{"compound": "Ga2SrB2O7", "space_group": "Cmcm, No. 63", "method": "r2SCAN", "calculated Eg (direct) [eV]": 4.94}